Computed values

r²SCAN run on low-density amorphous InGaZnO4 (4.75 g/cm³), O atom (neighbours Ga at 1.85 Å (which has 4 O), Zn at 1.91 Å (3 O), Ga at 1.92 Å (3 O); 3.11 Å from the defect) at an O vacancy with two H 3.0 Å away (charge +1; as H2; the missing O was bonded to 1 Ga and 2 Zn; the metals nearest to the vacant site are Ga at 1.8 Å, Zn at 2.6 Å, Zn at 2.8 Å, In at 3.1 Å and Ga at 3.7 Å) (remark: a learned potential made the glass; the structure isn't a minimum in HSE06; this form is never the stable one in HSE06) finished: net s spin on the atom (in its PAW sphere) = 0.011 electrons, net p spin on the atom (in its PAW sphere) = 0.065 electrons